Simulation summary

- CuBiI₄ (P4₁22, No. 91), Hᵢ center: the study of a defect (r2SCAN, against HSE06's band edges) defect formation enthalpy at mid-gap E_F under the growth conditions most favourable to the defect 1.59 eV